Calculated properties

Cr2BeB2 (P4/mbm) was studied in PBE, where its calculated bandgap equals 0.00 eV. Within r2SCAN, orthorhombic scandium nickel silicide ScNiSi (Pnma) is found to have a calculated bandgap of 0.00 eV. orthorhombic zirconium niobium germanide ZrNbGe (Pnma) was studied in r2SCAN, where its calculated bandgap equals 0.00 eV. Within r2SCAN+rVV10, rhombohedral rubidium bismuth fluoride RbBiF6 (R-3) is found to have a calculated bandgap of 3.82 eV. Measurements on SiTe (amorphous) find an optical gap of 1.24 eV (mobility edge to mobility edge transition, pump-probe reflectivity). rhombohedral SiTe (R3m) was studied in r2SCAN+D4, where its calculated bandgap equals 0.00 eV. Within HSE06, orthorhombic thallium zinc bromide TlZnBr3 (P212121) is found to have a calculated bandgap of 4.71 eV. Within DD-r2SCANH, CO2-V is found to have a calculated bandgap of 12.04 eV. Within HSE06, trigonal Cs6LaSc(AsO4)4 (P-3m1) is found to have a calculated bandgap of 5.66 eV.